Q: What does GFN1-xTB (tight binding) give for Ti4NbN5 (C2/m, #12) (+2% [100] uniaxial strain)?
A: The E_strain is 3.116 meV atom⁻¹ and the uniaxial stress (tension positive) is 5.711 GPa.